First-principles data

[r²SCAN] hexagonal CaRh₄Sn₂Y(11-20) surface (No. 187), 8.9 Å thin film: DOS within ~0.2 eV of EF = 0.607 states/eV per atom
[PET-OMAD-S (machine-learned potential)] orthorhombic AsPd₂Sc₅ (No. 69), neutral native Sc interstitial, 32-atom supercell, referenced to the pure elements: formation energy E_f = 2.77 eV
[GGA-PBEsol] Ag₂AlF₅, slab cut parallel to the (010) plane, roughly 14 angstroms thick, using the ordered phase's crystallographic axes, outermost fluorine atoms replaced by chlorine: nearest-neighbor distance averaged over all atoms = 2.009 Å, thickness t measured between outermost atomic centres = 14.45 Å, nearest-neighbour separation between a substitutional atom and the host film = 2.320 Å
[PBEsol+U] rhombohedral Ca₆CoMn₂NiO₁₂ (No. 155) (remark: not the ground state): magnetic moment per atom = 0.50 Bohr magnetons per atom
[GGA-PBEsol] Hf2CSe (P63/mmc), (11-20) surface, 8.5 Å film: electron work function = 3.75 eV
[GGA-PBEsol] orthorhombic Ge₂YZn₂(001) surface (No. 63), 6.0 Å thin film: electron work function = 4.19 eV
[HSE12] Sr2CuGaO3S (P4/nmm), (100) surface, 7.7 Å film: electron affinity = 2.53 eV
[r²SCAN] hexagonal Au₃Co₂Hf₃ (No. 189): average volume per atom = 16.8 Å³/atom
[r2SCAN+SOC] rhombohedral GeSb₃ (No. 166): average volume per atom = 29.0 Å³/atom
[SevenNet-l3i5+D3(BJ) (machine-learned potential)] monoclinic HfIn₂O₇Si (No. 8): ΔHf = -2.43 eV/atom
[MACE-MPA-0 (machine-learned potential)] tetragonal Mo₃Nb₂Ta (No. 123), vanadium substitutional on Nb, substituted fraction x = 1/8: substitution energy = 0.20 eV
[r²SCAN] Hf4ZrRh (P4/mmm): ΔHf = -0.30 eV/atom
[GGA-PBEsol] tetragonal GeRuSm(100) surface (No. 129), 4.3 Å thin film: electron work function = 3.43 eV
[OFR2] cubic Co₄CuTi (No. 216), neutral Ti-on-Cu antisite, 24-atom supercell, referenced to the pure elements (remark: doubtful: it includes the strain energy of another functional's geometry): formation energy E_f = -1.40 eV
[WC] CsPO2H2 (Pnma), (100) surface, 12.7 Å film (remark: doubtful: it includes the strain energy of another functional's geometry): surface energy σ = 0.12 J m-2
[SOGGA] tetragonal Mg₃Rh₄W(100) surface (No. 139), 10.9 Å thin film: DOS within ~0.2 eV of EF = 0.480 states/eV per atom